Computed values

| compound | space group | case | functional | remark | work function φ [eV] |
|---|---|---|---|---|---|
| Ti6C5O | C2/m | (010) surface, 9.1 Å film | PBEsol | - | 4.12 |
| NiPt3W(110) surface | No. 15 | 8.4 Å thin film | BEEF-vdW | - | 5.24 |
| Au3Zr(100) surface | No. 59 | 9.6 Å thin film | PBEsol | - | 4.68 |
| Al2LuNi(110) surface | No. 63 | 11.1 Å thin film | v2-sregTM | - | 4.59 |
| Cu4Pd4Pt(001) surface | No. 139 | 7.4 Å thin film | rev-vdW-DF2 | - | 5.20 |
| Au2Y3Zn3(110) surface | No. 63 | 8.1 Å thin film | HSE06 | - | 3.48 |
| CGe4Sn3(11-20) surface | No. 156 | 4.0 Å thin film | HISS | - | 4.57 |
| Ga2Hf2W(100) surface | No. 127 | 13.8 Å thin film | r2SCAN | - | 4.17 |
| AgInLaMg(110) surface | No. 216 | 7.7 Å thin film | HSE03+SOC | - | 3.51 |
| YGe3 | Cmcm | (110) surface, 7.8 Å film | r2SCAN | - | 3.22 |
| MnPd4 | I4/m | (001) surface, 3.9 Å film | PBEsol | not the ground state | 5.01 |
| Cr2RuV3(110) surface | No. 123 | 4.1 Å thin film | r2SCAN | - | 4.61 |
| NbTa4W(101) surface | No. 123 | 9.3 Å thin film | r2SCAN | - | 3.84 |
| Pd4Si | - | slab model of the (101) surface, approx. thickness 9 Å, Pt instead of the outermost Pd | r2SCAN | - | 5.12 |
| Au3CuIn | - | slab model of the (100) surface, around 8 Å in thickness, indices relative to the ordered structure's axes, outermost In exchanged for Sn | r2SCAN | - | 4.67 |
| PtRh | - | slab model of the (10-11) surface, thickness ≈ 9 Å, indexed as {533} in the underlying cubic cell, Ni substituted for the outermost Pt | r2SCAN | doubtful | 4.88 |